First-principles data

Compound, System, Theory, Remark, Result
substitutional F at the O site in a-InGaZnO with In:Ga:Zn = 3:2:1, "at an O site originally bonded to Ga at 1.91 Å, In at 2.17 Å, In at 2.21 Å, Zn at 2.24 Å", DD-PBE0, a learned potential made the glass; not checked against measurements; one site in one model, "incorporation energy of ½F2 into the O vacancy (initial charge 0, final charge +1, Fermi energy at the CBM, negative if exothermic) -4.57 eV; incorporation energy of ½F2 into the O vacancy (initial charge +2, final charge +1, Fermi energy at the CBM, negative if exothermic) -4.47 eV"
N_O in low-density a-InGaZnO4 (5.24 g/cm³), "at an O site originally bonded to Zn at 1.86 Å, Zn at 1.89 Å, In at 2.05 Å", DD-PBE0, "a learned potential made the glass; not checked against measurements, and a related check on crystals missed; one site in one model", "incorporation energy of ½N2 into the O vacancy (initial charge 0, final charge -1, Fermi energy at the CBM, negative if exothermic) 0.00 eV; incorporation energy of ½N2 into the O vacancy (initial charge +2, final charge -1, Fermi energy at the CBM, negative if exothermic) -1.62 eV"